Calculated properties

According to HSE06@PBE, the wurtzite indium phosphide(10$\bar{1}$0) surface (P6$_3$mc) (14.5 Å film) has a conduction band minimum below the vacuum level of 4.07 eV. As measured, InP (F-43m) has an electron affinity of 4.4 eV (approximate value).
At the PBE0@PBE level, the MgSeTe$_2$Zn$_2$(100) surface (Imm2) (4.3 Å film) shows a conduction band minimum below the vacuum level of 2.50 eV.